DFT results

According to harmonic transition-state theory on RPBE//rev-vdW-DF2, the reaction Ru(CH2CHCHCH2)(PhEt)* → Ru(cyclo[C(CHCH3)CHCHCHCHCH])(CH2CHCHCH2)* + H* on Ru(0001) precovered with 1.3 PhEt per nm² (1.59 nm² cell, PhEt: ethylbenzene) (remark: may be too fast, as any rise to the separated fragments isn't counted) has a log10(reaction probability per collision from the gas) at 300 °C, site blocking by the layer ignored of -16.9. At the harmonic transition-state theory on optB88-vdW//rev-vdW-DF2 level, the reaction CHCO* → CHC* + O* on Mo(111) (remark: the same calculation in rev-vdW-DF2 missed its lab check on barriers) shows a log10 of the rate constant of the forward reaction in s⁻¹ at 200 °C of 5.6, a log10 of the rate constant of the forward reaction in s⁻¹ at 300 °C of 6.9, a log10 of the rate constant of the forward reaction in s⁻¹ at 400 °C of 7.9 and a log₁₀(k_−1/s⁻¹), reverse step, per site with θ = 1 for each reacting adsorbate, T = 300 °C of -3.1. According to HSE06, Te-site Sn in α-arsenic telluride (C2/m) (4i Wyckoff site, 3 As neighbours, mean distance 2.80 Å) has a nearest-neighbour Sn–As distance, charge state 0 of 2.68 Å, a distance of the Sn atom from the lattice site, charge 0 of 0.14 Å, a nearest-neighbour Sn–As distance, charge state -1 of 2.76 Å, a distance of the Sn atom from the lattice site, charge -1 of 0.28 Å, a nearest-neighbour Sn–As distance, charge state -2 of 2.77 Å and a distance of the Sn atom from the lattice site, charge -2 of 0.36 Å. At the HSE06 on r2SCAN geometries level, an O atom (bonded to 1 In and 2 Ga at 1.84 to 2.26 Å) in InGaZnO4 (amorphous, low density, 5.53 g/cm³) (quenched structure 1, no defects) (remark: such values missed their lab check; a learned potential made the glass) shows an oxygen-17 quadrupolar coupling C_Q of 5.19 MHz. At the HSE06 level, interstitial O in amorphous In-Ga-Zn oxide (In:Ga:Zn = 10:1:1) (at a site where it rests at charge 0 as a peroxide ion, with O bonded to Ga at 1.86 Å, In at 2.40 Å, and O bonded to Zn at 2.19 Å, In at 2.20 Å, In at 2.22 Å) (remark: a learned potential made the glass; not checked against measurements, and a related check on crystals missed; the RPA puts such levels lower in energy; one site in one model) shows a (0/−2) transition level below the conduction band of 0.91 eV. At the r2SCAN level, a Zn atom (neighbours O at 1.83, 1.85 and 1.97 Å; nearest metal Zn at 2.66 Å; 2.31 Å from the defect) at an O vacancy (charge +1; the missing O was bonded to 1 In and 3 Zn; nearest metals In at 2.2 Å, Zn at 2.2 Å, Zn at 2.3 Å, Zn at 2.5 Å and Zn at 3.7 Å) in amorphous In-Ga-Zn-O (In:Ga:Zn = 2:1:2) (remark: a learned potential made the glass; it may ionize in a larger cell; this form is never the stable one in HSE06) shows a site-projected s spin magnetisation (PAW sphere) of 0.001 electrons, a p-projected spin density integrated over the atomic PAW sphere of 0.002 electrons and an on-site d spin population (PAW sphere) of 0.006 electrons. According to r2SCAN + a Boltzmann size-effect model, C49 hafnium disilicide (monocrystalline with (101) top facet, current flow in the plane of that facet and normal to [10-1], zero surface specularity) (remark: not checked against measurements; its bulk resistivity comes from a calculation that missed its lab check) has a square-wire resistivity at 295 K and 5 nm linewidth of 130 μΩ-cm, a square-wire resistivity at 295 K and 10 nm linewidth of 83.2 μΩ-cm and a square-wire resistivity at 295 K and 20 nm linewidth of 59.2 μΩ-cm. At the RPBE//r2SCAN+rVV10 level, the reaction 1/2 Br2(g) → Br(surface) on Br/Cu(111) with 1.5 Br atoms nm⁻² adsorbed on the originally clean surface (in-plane supercell area: 0.66 nm2) (remark: r2SCAN+rVV10 missed its lab check) shows an average ΔE of reaction over the coverage range from zero to the present coverage of -1.32 eV.